{"formula": "Ni4Nb4Si7", "sg": "I4/mmm, No. 139", "xc": "r2SCAN", "modulus of rigidity (G) [GPa]": 119, "Young's modulus E [GPa]": 301}
{"formula": "SrN6", "sg": "Fddd, No. 70", "xc": "r²SCAN+rVV10", "modulus of rigidity (G) [GPa]": 20, "Young's modulus E [GPa]": 52}
{"formula": "Sc4SbTe4", "sg": "C2/m, No. 12", "xc": "r2SCAN", "modulus of rigidity (G) [GPa]": 33, "Young's modulus E [GPa]": 81}
{"formula": "CrTiSbO6", "sg": "P-421m", "xc": "r²SCAN+U", "modulus of rigidity (G) [GPa]": 113, "Young's modulus E [GPa]": 290}
{"formula": "Be2PbGeSb4", "sg": "I-4", "xc": "r2SCAN", "modulus of rigidity (G) [GPa]": 33, "Young's modulus E [GPa]": 81}
{"formula": "MoWB2", "sg": "Amm2, No. 38", "xc": "r2SCAN", "modulus of rigidity (G) [GPa]": 209, "Young's modulus E [GPa]": 522}
{"formula": "USc2O6", "sg": "P-31m, No. 162", "xc": "r2SCAN", "modulus of rigidity (G) [GPa]": 85, "Young's modulus E [GPa]": 222}
{"formula": "epsilon-Cu15Si4", "xc": "r2SCAN", "modulus of rigidity (G) [GPa]": 63, "Young's modulus E [GPa]": 168}
{"formula": "HfZnAl2", "sg": "P4/mmm", "xc": "r2SCAN", "modulus of rigidity (G) [GPa]": 87, "Young's modulus E [GPa]": 208}
{"formula": "V2CuCaO7", "sg": "P2/c, No. 13", "xc": "r²SCAN+U", "modulus of rigidity (G) [GPa]": 30, "Young's modulus E [GPa]": 80}
{"formula": "InGaTe3", "sg": "Cc", "xc": "PBEsol", "modulus of rigidity (G) [GPa]": 14, "Young's modulus E [GPa]": 35}
{"formula": "ScCu3O6", "sg": "Cmmm, No. 65", "xc": "r²SCAN+U", "modulus of rigidity (G) [GPa]": 79, "Young's modulus E [GPa]": 208}